According to r²SCAN, AuCuGa2O4 [P-6m2] has a bulk modulus B_0 of 177 GPa.